When tetragonal Ga₆CrTi in P4/mmm is calculated with PBEsol+DMFT, the largest screened d-shell local moment in the paramagnetic phase is 1.943 μ_B and the max. d-shell μ_inst is 2.688 μ_B.

When monoclinic BiNi₂SbAsP in P2₁ is calculated with r²SCAN, the density is 8.503 g cm⁻³, the average nearest-neighbor distance ⟨d_NN⟩ is 2.435 Å, the a-axis lattice constant is 5.997 Å, the b is 6.011 Å, the lattice parameter c is 6.008 Å and the lattice angle β of the conventional cell is 92.26 degrees.